Simulation summary

We ran r2SCAN+rVV10 on the etch step SF6(g) → F (on 1 Hf) + SF5 (on 1 Hf and 1 O) (SF6 breaking its S-F bond) on bare amorphous HfO2 (1.19 nm² cell) (remark: one patch of a glass that a learned potential made) and found that its ZPE(TS) − ZPE(adsorbed state) is -0.12 eV, its ZPE correction to the transition-state energy (vs. separated reactants) is -0.10 eV, its zero-point energy contribution to the adsorption energy prior to reaction is 0.02 eV and its reaction ZPE change, ΔZPE_rxn (product minus separated reactants) is 0.02 eV.
We ran r2SCAN+rVV10 on the reaction CH3Cl(g) → CH3* + Cl* (dissociative adsorption) at the two atoms of one dimer (bare Si and bare Si) on otherwise H-covered cubic SiC(001)-2×1 (3C polytype) (surface cell area 1.52 nm²) and found that its change in activation energy on including ZPE, with the adsorbed state as the initial state is -0.08 eV, its ZPE correction to the transition state energy, referenced to the separated reactants is -0.03 eV, its ZPE contribution to the adsorption energy of the precursor state before reaction is 0.05 eV and its difference in zero-point energy between the product and the separated reactants (product minus reactants) is 0.07 eV.
We ran r2SCAN+rVV10 on the reaction H2O → OH* + H* (dissociative adsorption) on bare Co(0001) (0.84 nm² cell) and found that its change in activation energy on including ZPE, with the adsorbed state as the initial state is -0.21 eV, its ZPE correction to the transition state energy, referenced to the separated reactants is -0.13 eV, its ZPE contribution to the adsorption energy of the precursor state before reaction is 0.07 eV and its difference in zero-point energy between the product and the separated reactants (product minus reactants) is -0.04 eV.
When the reaction O-Co(iPr-amd)* + NH3 → O-Co(NH2)* + HiPr-amd (co-reactant's ligand exchange; following O-H* + Co(iPr-amd)2 → O-Co(iPr-amd)* + HiPr-amd; the grafted Co is bonded to one O and one OH of the surface; iPr-amd = N,N'-diisopropylacetamidinato) on α-cristobalite SiO2(101) with 4.9 single Si-OH groups per nm² (surface cell area 1.63 nm²) is calculated with r2SCAN+rVV10 (remark: the reference surface isn't in its lowest form; the reference surface relaxed to a lower form), the change in activation energy on including ZPE, with the adsorbed state as the initial state is -0.14 eV, the ZPE correction to the transition state energy, referenced to the separated reactants is -0.02 eV, the ZPE contribution to the adsorption energy of the precursor state before reaction is 0.13 eV and the change in the reaction energy on including ZPE, for separated reactants going to separated products is 0.06 eV.
When the etch step (*Ge)GeBr3 → *GeBr + GeBr2(g) (GeBr2 leaving; once the site has reacted with 2 Br2) on Ge(100)(2×1) with two Br atoms per dimer (one on each Ge) (1.28 nm² supercell) is calculated with r2SCAN+rVV10 (remark: a state is metallic, and so sensitive to the k-mesh; includes the strain of a crowded layer; other bonds change too; the group first parts from its back bond; the path was followed in a higher electronic state), the zero-point correction to the activation barrier (from an intermediate) is -0.02 eV.
When the etch step (*N)(*O)2Si(NH2) + HF(g) + NH3(g) → (*N)(*O)SiF(NH2) + *OH + NH3(g) (HF breaking the Si-O back bond, with NH3 as the proton's relay) on non-crystalline Si2N2O with functional groups at areal densities of 1.7 nm⁻² (NH2), 3.4 nm⁻² (OH) and 3.4 nm⁻² (NH) (central Si with r(Si–O) = 1.63, 1.64 Å and r(Si–N) = 1.71, 1.72 Å before reaction, scissile bond 1.63 Å, A_cell = 1.18 nm²) is calculated with r2SCAN+rVV10 (remark: a proton is already shared or passed in the adsorbed state; one patch of a glass that a learned potential made; one site of one small amorphous model; other bonds change too; the saddle covers only a later part of the step; the surface is metastable, as it has a lower form), the ΔE_ZPE, adsorbed reactant to TS is -0.01 eV.
When the etch step (*Cl)(*PCl)InCl2 → the surface without it + InCl3(g) (InCl3 leaving; once the site has reacted with 3 Cl2) on bare InP(110) (1.47 nm² cell) is calculated with r2SCAN+rVV10 (remark: it's only for a move to another site; the saddle may be that of another motion), the ZPVE correction to the reaction barrier is -0.02 eV.
When the reaction O-H* + TiF4 → O-TiF3* + HF (first ligand exchange) on hydroxylated α-Al2O3(0001) (15.3 bridging OH nm⁻²) (1.37 nm² surface cell) is calculated with r2SCAN+rVV10, the change in zero-point energy from the adsorbed initial state to the transition state is -0.10 eV, the ZPE correction to the TS energy (relative to separated reactants) is -0.06 eV, the zero-point vibrational energy (ZPVE) correction to the adsorption energy prior to reaction is 0.04 eV and the reaction zero-point energy change ΔZPE (infinitely separated reactants to infinitely separated products) is -0.08 eV.
We ran r2SCAN+rVV10 on the ligand transfer F* + AlCl(CH3)2 → CH3* + AlFCl(CH3), which hands CH3 to a top Zr atom (originally bonded to 6 F; already with 1 CH3 in place of as many F) on (100) face of β-ZrF4 (surface unit cell of 1.54 nm²) and found that its ZPE(TS) − ZPE(adsorbed state) is 0.01 eV, its ZPE correction to the transition-state energy (vs. separated reactants) is 0.04 eV and its zero-point energy contribution to the adsorption energy prior to reaction is 0.04 eV.
We ran r2SCAN+rVV10 on the reaction Ga(CH3)3(g) → Ga(CH3)2* + CH3* (dissociative adsorption) at the two atoms of one dimer (bare As and bare As) on clean AlAs(001)-c(4×4)β (the dimer is the middle one of its block, 1.28 nm² cell) and found that its change in activation energy on including ZPE, with the adsorbed state as the initial state is 0.00 eV, its ZPE correction to the transition state energy, referenced to the separated reactants is 0.05 eV, its ZPE contribution to the adsorption energy of the precursor state before reaction is 0.04 eV and its difference in zero-point energy between the product and the separated reactants (product minus reactants) is 0.10 eV.
We ran r2SCAN+rVV10 on the etch step *NH2 + *NH → *N + NH3(g) (NH3 forming from NH2 and a neighbouring NH; once the site has reacted with 3 HCl) on bare β-Mo2N(001) (1.44 nm² cell) (remark: r2SCAN+rVV10's magnetism here may be an artefact; the initial surface may have a lower form; the surface is metastable, as it has a lower form) and found that its ZPVE correction to the reaction barrier is -0.15 eV and its ΔZPE of reaction with the products at infinite separation is -0.08 eV.
When the reaction NH3(g) + C2H5* → NH2* + C2H6(g) (exchange with a surface group; the molecule's H atom bonds to the surface group's C atom, and the rest of the molecule stays on the surface) at a surface In atom on InN(0001) with co-adsorbed H on surrounding sites (75% H coverage of the top-layer atoms, H bonded to a neighbouring In, lateral cell area 1.30 nm²) is calculated with r2SCAN+rVV10, the change in activation energy on including ZPE, with the adsorbed state as the initial state is -0.14 eV, the ZPE correction to the transition state energy, referenced to the separated reactants is -0.02 eV, the ZPE contribution to the adsorption energy of the precursor state before reaction is 0.12 eV and the change in the reaction energy on including ZPE, for separated reactants going to separated products is 0.06 eV.
We ran r2SCAN+rVV10 on the reaction CH3* + H* → CH4(g) (recombinative desorption) at the two atoms of one dimer (Ga-CH3 and As-H) on otherwise clean c(4×4)α-reconstructed GaAs(001) (middle dimer in its block, cell area 1.28 nm²) (remark: the surface rearranged as it relaxed) and found that its ZPE correction to E_a is -0.07 eV and its ΔZPE of reaction (to separated products) is 0.03 eV.
When the reaction PH3(g) → PH2* + H* (dissociative adsorption) at the two atoms of one dimer (bare C and bare C) on diamond(001)-2×1, otherwise covered with H (surface cell area 1.01 nm²) is calculated with r2SCAN+rVV10, the change in activation energy on including ZPE, with the adsorbed state as the initial state is -0.11 eV, the ZPE correction to the transition state energy, referenced to the separated reactants is -0.07 eV, the ZPE contribution to the adsorption energy of the precursor state before reaction is 0.04 eV and the difference in zero-point energy between the product and the separated reactants (product minus reactants) is 0.20 eV.
When the etch step *In + *OH + HBr(g) → *In-Br + H2O(g) (HBr turning OH into H2O, with its Br going to In; once the site has reacted with 1 HBr) on bare a-InGaZnO4 (surface unit cell of 1.16 nm²) is calculated with r2SCAN+rVV10 (remark: one patch of a glass that a learned potential made; the path doesn't form the gaseous product; the reference surface relaxed to a lower form), the ZPE(TS) − ZPE(adsorbed state) is -0.04 eV and the ZPE correction to the transition-state energy (vs. separated reactants) is -0.01 eV.
When the etch step CCl4(g) → CCl3 (on 1 Sr) + Cl (on 2 Sr), where the CCl3 is held only through its Cl, with no bond from its C to the surface (CCl4 breaking its C-Cl bond) on pristine SrO-terminated (001) facet of SrTiO3 in its tetragonal phase (surface unit cell of 1.21 nm²) is calculated with r2SCAN+rVV10 (remark: a structure isn't fully relaxed), the ZPE(TS) − ZPE(adsorbed state) is -0.02 eV and the ZPE correction to the transition-state energy (vs. separated reactants) is -0.01 eV.
When the reaction C2H5* → H* + C2H4(g) (β-hydride elimination; the group's β H atom goes to a surface Sb atom that is bonded to its site) at two bonded surface atoms (Al-C2H5 and bare Sb) on otherwise clean AlSb(110) surface (surface cell area 1.61 nm²) is calculated with r2SCAN+rVV10, the ZPE correction to E_a is -0.21 eV and the ΔZPE of reaction (to separated products) is -0.19 eV.
We ran r2SCAN+rVV10 on the reaction CH3* + H* → CH4(g) (recombinative desorption) at two top atoms that face each other across a trough (Ga-CH3 and P-H) on otherwise clean GaP(110) (1.25 nm² cell) and found that its zero-point vibrational energy correction to the activation barrier is -0.07 eV and its ΔZPE of the reaction to the separated products is 0.03 eV.
We ran r2SCAN+rVV10 on the reaction CH3* + H* → CH4(g) (recombinative desorption) at an adatom and the nearest rest atom (Ge-CH3 and Sn-H) on otherwise clean germanium(111)-2×2 with adatoms (surface cell area 1.66 nm²) and found that its ZPE correction to E_a is -0.07 eV and its ΔZPE of reaction (to separated products) is 0.04 eV.
We ran r2SCAN+rVV10 on the etch step (*N)SiF3 + H(g) → *N• + SiHF3(g) (H• breaking the last Si-N back bond, from the Si side; once the site has reacted with 2 HF) on β-Si3N4(0001) surface with 6.0 F atoms and 6.0 NH groups per nm² (1.50 nm² supercell) and found that its ΔE_ZPE, adsorbed reactant to TS is 0.11 eV, its zero-point energy correction to the TS energy with respect to the isolated reactants is 0.15 eV, its zero-point contribution to the adsorption energy of the reactant is 0.03 eV and its ZPVE term in ΔE_r (sep. reactants → sep. products) is 0.15 eV.
We ran r2SCAN+rVV10 on the etch step (*Si)2SiCl2 + HCl(g) → (*Si)SiCl3 + *SiH (HCl breaking the Si-Si back bond; once the site has reacted with 1 Cl2) on chlorine-passivated Si0.5Ge0.5(100)-2×1 surface with a single Cl bonded to every dimer atom (reacting Si initially bonded to two Cl (2.04, 2.06 Å) and two Si (2.33, 2.33 Å), breaking the 2.33 Å bond, cell area 1.22 nm²) (remark: includes the strain of a crowded layer; one random arrangement of the alloy) and found that its ΔE_ZPE, adsorbed reactant to TS is -0.08 eV, its zero-point energy correction to the TS energy with respect to the isolated reactants is -0.06 eV, its zero-point contribution to the adsorption energy of the reactant is 0.03 eV and its ΔE_ZPE for forming the product from the separated reactants is 0.07 eV.
We ran r2SCAN+rVV10 on the ligand transfer F* + Si(CH3)3(NMe2) → NMe2* + SiF(CH3)3, which hands NMe2 to a top Sc atom (originally bonded to 5 F) on ScF3(100) at its fivefold site (1.62 nm² cell) and found that its ZPE(TS) − ZPE(adsorbed state) is -0.03 eV, its ZPE correction to the transition-state energy (vs. separated reactants) is -0.02 eV and its zero-point energy contribution to the adsorption energy prior to reaction is 0 eV.
We ran r2SCAN+rVV10 on the reaction O-H* + O-Ti(NEt2)3* → (O)2Ti(NEt2)2* + HNEt2 (later ligand exchange; following O-H* + Ti(NEt2)4 → O-Ti(NEt2)3* + HNEt2; the grafted Ti is bonded to one O of the surface) on hydroxylated TiO2 (anatase) (001), 4.7 terminal OH/nm^2 (surface cell area 1.28 nm²) and found that its zero-point correction to the activation barrier from an intermediate is -0.02 eV.
When the etch step *Zr + *OH + HCl(g) → *Zr-Cl + H2O(g) (HCl turning OH into H2O; once the site has reacted with 1 HCl) on bare (001) surface of monoclinic ZrO2 (1.07 nm² supercell) is calculated with r2SCAN+rVV10 (remark: the reference surface relaxed to a lower form; the surface is metastable, as it has a lower form), the ΔE_ZPE, adsorbed reactant to TS is -0.03 eV, the zero-point energy correction to the TS energy with respect to the isolated reactants is 0.02 eV, the zero-point contribution to the adsorption energy of the reactant is 0.05 eV and the ZPVE term in ΔE_r (sep. reactants → sep. products) is 0.05 eV.
When the reaction Ge2H6(g) → GeH3* + GeH3* (dissociative adsorption) at the two atoms of one dimer (bare Si and bare Si) on otherwise H-terminated Si0.25Ge0.75(001)-(2×1), coherently strained to Si (−3.0% strain) (surface cell area 2.36 nm²) is calculated with r2SCAN+rVV10 (remark: one random arrangement of the alloy), the change in activation energy on including ZPE, with the adsorbed state as the initial state is 0.01 eV, the ZPE correction to the transition state energy, referenced to the separated reactants is 0.02 eV, the ZPE contribution to the adsorption energy of the precursor state before reaction is 0.01 eV and the difference in zero-point energy between the product and the separated reactants (product minus reactants) is 0.03 eV.
When the etch step (*Si)2(*SiH)Si(NH2) + HF(g) + HF(g) → (*Si)2(*SiH)SiF + HF(g) + NH3(g) (HF replacing NH2, with a second HF as the proton's relay) on silicon (100)-(2×1) surface whose dimers each carry one NH2 and one H, with NH2 always on the same side of the row (1.18 nm² supercell) is calculated with r2SCAN+rVV10 (remark: the saddle covers only a later part of the step), the ΔE_ZPE, adsorbed reactant to TS is 0.05 eV and the zero-point energy correction to the TS energy with respect to the isolated reactants is 0.20 eV.
When the reaction O-H* + Ti(NMe2)4 → O-Ti(NMe2)3* + HNMe2 (first ligand exchange) on β-Ga2O3(010), hydroxylated, terminal OH 5.8 nm⁻², bridging OH 5.8 nm⁻² (surface cell area 1.37 nm²) is calculated with r2SCAN+rVV10, the change in activation energy on including ZPE, with the adsorbed state as the initial state is -0.08 eV, the ZPE correction to the transition state energy, referenced to the separated reactants is -0.06 eV, the ZPE contribution to the adsorption energy of the precursor state before reaction is 0.02 eV and the change in the reaction energy on including ZPE, for separated reactants going to separated products is 0.02 eV.
We ran r2SCAN+rVV10 on the reaction N2H4(g) + C2H5* → N2H3* + C2H6(g) (exchange with a surface group; the molecule's H atom bonds to the surface group's C atom, and the rest of the molecule stays on the surface) at a surface Ga atom on GaN(0001) with co-adsorbed H on surrounding sites (75% H coverage of the top-layer atoms, H bonded to a neighbouring Ga, lateral cell area 1.05 nm²) and found that its change in activation energy on including ZPE, with the adsorbed state as the initial state is -0.15 eV, its ZPE correction to the transition state energy, referenced to the separated reactants is -0.04 eV, its ZPE contribution to the adsorption energy of the precursor state before reaction is 0.11 eV and its change in the reaction energy on including ZPE, for separated reactants going to separated products is 0.02 eV.
We ran r2SCAN+rVV10 on the ligand transfer F* + Si(CH3)4 → CH3* + SiF(CH3)3, which hands CH3 to a top In atom (originally bonded to 3 O and 3 F) on fluorinated (111) surface of cubic bixbyite In2O3, 3.4 F atoms/nm² (surface unit cell of 1.78 nm²) (remark: the reagent may bind far more strongly at the surface's O) and found that its ZPE(TS) − ZPE(adsorbed state) is 0.00 eV and its zero-point energy contribution to the adsorption energy prior to reaction is 0 eV.
When the ligand transfer F* + SiHCl(CH3)2 → H* + SiFCl(CH3)2, which hands H to a top Al atom (originally bonded to 4 F and 2 O) on glassy AlOF (surface unit cell of 1.39 nm²) is calculated with r2SCAN+rVV10 (remark: one site of one small amorphous model; the starting site has a lower form), the ZPE(TS) − ZPE(adsorbed state) is -0.01 eV, the ZPE correction to the transition-state energy (vs. separated reactants) is 0.02 eV, the zero-point energy contribution to the adsorption energy prior to reaction is 0.03 eV and the zero-point correction to ΔE_r, non-interacting reactants to non-interacting products is -0.01 eV.
We ran r2SCAN+rVV10 on the etch step NF3(g) → F (on 1 Ge) + NF2 (on 1 O) (NF3 breaking its N-F bond) on bare GeO2 rutile (110) (1.07 nm² supercell) (remark: sensitive to the slab's thickness) and found that its ΔE_ZPE, adsorbed reactant to TS is -0.01 eV, its zero-point energy correction to the TS energy with respect to the isolated reactants is 0.01 eV, its zero-point contribution to the adsorption energy of the reactant is 0.02 eV and its ΔE_ZPE for forming the product from the separated reactants is 0.04 eV.
We ran r2SCAN+rVV10 on the reaction N-H* + Hf(NEtMe)4 → N-Hf(NEtMe)3* + HNEtMe (first ligand exchange) on NH-terminated TiN(111) with NH at every N site of the next layer (surface cell area 0.93 nm²) (remark: crowded by its periodic images) and found that its change in activation energy on including ZPE, with the adsorbed state as the initial state is -0.06 eV and its ZPE correction to the transition state energy, referenced to the separated reactants is -0.06 eV.